r²SCAN+rVV10 run on clean (110) surface of InAs, reaction Te(C2H5)2(g) → TeC2H5* + C2H5* (dissociative adsorption; TeC2H5 goes to the In atom and C2H5 to the As atom) at two bonded surface atoms (bare In and bare As), cell cross-section 1.57 nm² parallel to the surface finished: d(Te–In) at the TS (bond formed) = 2.92 Å, d(C–As) at the TS (bond formed) = 2.65 Å, transition-state interatomic distance of the Te–C bond broken in the reaction = 2.99 Å, lower limit of the transition-state imaginary frequency = 283 cm^-1